Calculated properties

Calculations on manganese at the hafnium position in baddeleyite-type HfO2 (overall spin moment 4 μB when the defect charge is -1, 5 μB when it is -2) with HSE06 hybrid DFT yield a configuration coordinate displacement ΔQ for the -1/-2 transition of 2.84 amu^½ Å and a maximum atomic displacement between charge states -1 and -2 of 0.24 Å. Calculations on gold at the silicon position in alpha-quartz SiO2 (overall spin moment 1 μB when the defect charge is 0, 0 μB when it is -1) with HISS yield a configuration coordinate displacement ΔQ for the 0/-1 transition of 3.23 amu^½ Å and a maximum atomic displacement between charge states 0 and -1 of 0.31 Å. With DD-r2SCAN, we obtain for interstitial Al in diamond cubic Si (Fd-3m) (net spin 1 μB at charge +2 and 0 μB at charge +1) a configuration coordinate displacement ΔQ for the +2/+1 transition of 0.27 amu^½ Å and a maximum atomic displacement between charge states +2 and +1 of 0.01 Å. Calculations on chlorine at the carbon position paired with the carbon vacancy in 4H-SiC (kk configuration on C sites, total magnetic moment 0 μ_B for q = +3 and 1 μ_B for q = +2, metastable configuration for q = +3) with DD-r2SCAN yield a configuration coordinate displacement ΔQ for the +3/+2 transition of 1.82 amu^½ Å and a maximum atomic displacement between charge states +3 and +2 of 0.25 Å. With r2SCAN meta-GGA, we obtain for a nitrogen-on-silicon antisite defect in beta-Si3N4 (P6_3/m) (overall spin moment 1 μB when the defect charge is -4, 0 μB when it is -5) (remark: one charge is never the lowest (negative U); the same atoms are lower as another defect; an unsure charge correction) a configuration coordinate displacement ΔQ for the -4/-5 transition of 3.37 amu^½ Å and a maximum atomic displacement between charge states -4 and -5 of 0.57 Å.